Computed values

2H delafossite AgAlO$_2$ ((0001) plane strained biaxially by +4.5%) was studied in PBEsol, where its lowest optical phonon at the zone centre (negative if imaginary) equals 50.72 cm⁻¹, its mean electronic relative permittivity equals 5.706, its long-wavelength refractive index (mean over directions) equals 2.389 and its birefringence (extraordinary less ordinary index) equals -0.163. Within PET-OMat-S (machine-learned potential), intermetallic GdY in #166 (remark: not the ground state) is found to have a lowest optical phonon at the zone centre (negative if imaginary) of 52.07 cm⁻¹.